C15 Pt2Ca (space group Fd-3m)
functional: r2SCAN
electron-phonon coupling strength λ: 0.543
electronic mean free path at T = 300 K: 4.879 nm

GeSiC2 (space group P-6m2), -3% uniaxial strain along [1-100]
functional: HSE06
calculated energy gap: 2.10 eV